DFT results

| compound | functional | d_min (film–substrate) [Å] | interfacial dipole energy [eV] |
|---|---|---|---|
| P63/mmc Hf(10-11) on Cm B4C(010) | r2SCAN+rVV10 | 2.21 | -0.636 |
| cubic BaNbO3 (111) deposited on rhombohedral GaF3 (0001), fit 2 | r2SCAN+rVV10 | 1.98 | -2.93 |